Computed values

r²SCAN+rVV10+SOC gives free-standing monolayer PdSe2 (pentagonal) (remark: such values missed their lab check) a valence band maximum relative to the vacuum level of -5.61 eV.
r²SCAN+rVV10//rev-vdW-DF2 predicts that the reaction SiBrI2* → SiBrI* + I* on Si-terminated NbSi2(10-12) (remark: the same calculation in rev-vdW-DF2 missed its lab check) has an activation barrier from the adsorbed reactant of 0.07 eV.
r²SCAN+rVV10 on r²SCAN geometries gives one excess Ge atom in methyl-terminated silicate glass (SiCOH) having 2 methyl groups per 3 Si atoms (mean over cells' lowest sites) (remark: not checked against measurements; the glass is a bond-switching model) a transition level above valence band (+2/+1) of 1.70 eV and a transition level above valence band (+1/0) of 1.75 eV.
HSE06 hybrid DFT gives vacancy-assisted diffusion of substitutional N on C sites in carbon (C) (space group Fd$\bar{3}$m) (path: the lowest for long-range travel, charge 0) a migration barrier of 5.68 eV.
r2SCAN meta-GGA gives Ti on Al's site at the inversion domain boundary of the type IDB* on (10-10) in aluminum nitride (AlN) (space group P6$_3$mc) (charge +1) a Bader charge of Ti (on the site nearest the fault plane) of 2.05 e, a distance from Ti to its nearest atom (on the site nearest the fault plane) of 1.907 Å, a Bader charge of Ti (far from the fault) of 2.05 e and a distance from Ti to its nearest atom (far from the fault) of 1.915 Å.
DFT-LDA predicts that Sc-doped rutile TiO$_2$ with 2 Sc replacing Ti and 1 O vacancy per 8 formula units (lowest arrangement found, (101) film clamped to the lattice of IrO2, space group P1, the ideal rutile cell's axes, single domain at 0 K and fixed strain) (remark: the same calculation in r2SCAN+rVV10 missed its lab check; r2SCAN+rVV10 missed a lab check of how strain shifts anatase's soft mode; undoped rutile TiO2 comes out much too soft) has a polarization induced by 1 MV/cm (normal to the film, in the softer sense) of 3.63 μC/cm² and an energy density stored at 1 MV/cm (normal to the film, in the softer sense) of 1.82 J/cm³.
ωB97X-D3(BJ) gives the gas-phase reaction Si(OCH3)3(CH2CH2CH3) + cyclo[OSiH2OSiH2] → Si(OCH3)2(CH2CH2CH3)(OSiH2OSiH2OCH3) (second reactant: a molecular model of a siloxane ring of two Si; surface modeled: silica) a Si-O distance (broken bond, in the product) of 3.49 Å, a Si-O Mayer bond order (broken bond, in the product) of 0.00, a Si-O distance (new bond in the product) of 1.64 Å, a Hirshfeld charge on the less positive Si at the reaction site in the product of 0.46 e and a Hirshfeld charge on the more positive Si at the reaction site in the product of 0.52 e.
PBE0-D3(BJ)/SMD//B3LYP-D4 predicts that the NH$_3$-aided breaking of the Si-Si bond by H2O under aqueous conditions in silicon modeled as the cluster SiH(SiH$_3$)$_2$-SiH$_3$ (3 further explicit waters, etchant at 1 mol/L, associative path) (remark: this method missed its lab check) has a Gibbs energy of the reactant complex relative to the separated reactants (25 °C) of 29.4 kJ/mol, a Gibbs energy of the first transition state relative to the separated reactants (Si-O forms, 25 °C) of 82.0 kJ/mol, a Gibbs energy of the first intermediate relative to the separated reactants (adduct, 25 °C) of 69.5 kJ/mol, a Gibbs energy of the second transition state relative to the separated reactants (Si-Si breaks, 25 °C) of 100.0 kJ/mol, a Gibbs energy of the second intermediate relative to the separated reactants (with the bond broken and a new group on the center, 25 °C) of 84.2 kJ/mol and a Gibbs energy of the third transition state relative to the separated reactants (H transfer, 25 °C) of 84.9 kJ/mol.
r2SCAN meta-GGA predicts that Zn-doped InAs (F-43m, 2.8×10²⁰ cm⁻³, 1.56% of In sites substituted) (periodic array of neutral dopants, at the undoped r2SCAN+rVV10 lattice, no spin-orbit coupling) (remark: not checked against measurements) has a shift of the valence band edge on doping (aligned at the host's cores) of 0.029 eV, a spectral weight kept by the valence band edge of 99 %, a share of the valence band edge on Zn of 0.8 %, a shift of the conduction band edge on doping (aligned at the host's cores) of 0.028 eV, a spectral weight kept by the conduction band edge of 100 % and a share of the conduction band edge on Zn of 0.6 %.
HSE06 (relaxed in HSE06) gives O vacancy in amorphous In–Ga–Zn–O with a cation ratio In:Ga:Zn of 1:1:2 (162-atom sample no. 6) (remark: a learned potential made the glass; not checked against measurements) a long-range migration barrier from the deepest site (charge +2) of 1.19 eV.
ωB97M-V/C-PCM//B3LYP-D4 predicts that the aqueous cleavage of the Si-H bond of Si(SiH3)(OH)2-H (a cluster model of silicon) by OH⁻ (3 further explicit waters, etchant at 1 mol/L, associative path) (remark: this method missed its lab check) has a Gibbs energy barrier at 25 °C (largest rise from the reactants or any minimum reached first) of 39.0 kJ/mol and a log10 of the Eyring rate per bond in s⁻¹ (25 °C, 1 mol/L of etchant) of 6.0.
r2SCAN meta-GGA gives an interstitial C atom in monoclinic zirconium dioxide (charge +4) (remark: such values missed their lab check) an initial-state O 1s binding-energy shift from the perfect crystal (one atom 3.1 Å from the defect's centre) of 0.77 eV, an initial-state O 1s binding-energy shift from the perfect crystal (one atom 3.2 Å from the defect's centre, the lower in value of 2 sorts there) of 0.87 eV, an initial-state O 1s binding-energy shift from the perfect crystal (one atom 3.2 Å from the defect's centre, the higher in value of 2 sorts there) of 0.97 eV, an initial-state O 1s binding-energy shift from the perfect crystal (one atom 3.3 Å from the defect's centre, the lower in value of 2 sorts there) of 0.81 eV, an initial-state O 1s binding-energy shift from the perfect crystal (one atom 3.3 Å from the defect's centre, the higher in value of 2 sorts there) of 0.91 eV and an initial-state O 1s binding-energy shift from the perfect crystal (one atom 3.8 Å from the defect's centre) of 0.98 eV.
RPA@PBEsol//r²SCAN+rVV10 predicts that MoO$_2$Cl$_2$ adsorbed on H-terminated Si(100)-(2×1) with one H per dimer atom (coverage 0.85 per nm², intact) (remark: not checked against measurements; at best metastable, as a reacted form is lower in r2SCAN+rVV10) has an adsorption energy (negative if bound) of -0.35 eV.
ωB97M-V//r²SCAN+rVV10 predicts that the reaction [C6H4N3]* + HfCl4 → Cl* + [C6H4N3]HfCl3 at a full inhibitor layer of benzotriazole (bound by benzotriazole + NH2* → C6H4N3* + NH3; 3.4 per nm²) on a-Si$_3$N$_4$ with 4.3 NH$_2$/nm² and 4.3 NH/nm² (1.16 nm² cell) (remark: not checked against measurements; its edge-sharing tetrahedra may be unusually reactive; one patch of a glass that a learned potential made; the slab has a lower form) has a transition-state energy (relative to the separated reactants) of 1.02 eV, an activation barrier (from the adsorbed state) of 1.79 eV, a reaction energy (from the separated reactants to the adsorbed products) of -0.49 eV and a reaction energy (from the separated reactants to the separated products) of 0.33 eV.
HSE06 hybrid DFT predicts that Cu incorporated on the Hf sublattice in monoclinic hafnia (net spin 2 μB at charge -1 and 1 μB at charge -2, in a metastable form at charge -1) (remark: such energies were too low in their lab check) has a vertical emission energy if radiative (electron capture at charge -1) of 2.98 eV.
ωB97M(2) with measured sublimation enthalpies gives the decomposition of Ru(CO)$_5$(g) into Ru(s) and 5 CO(g) (remark: the same calculation in ωB97M-V missed its lab check) a reaction enthalpy at 298 K of 2.31 eV.